| formula | symmetry | system | experiment | functional | calculated band gap [eV] |
|---|---|---|---|---|---|
| hexagonal gallium(III) nitride | - | +4.5% biaxial strain in (0001), no Poisson relaxation | unstrained GaN (2H, P63mc): band gap 3.39 eV (direct) | GW (G0W0@PBE) | 1.65 |
| rhombohedral FeAlO3 | No. 155 | - | - | LDA | 0.85 |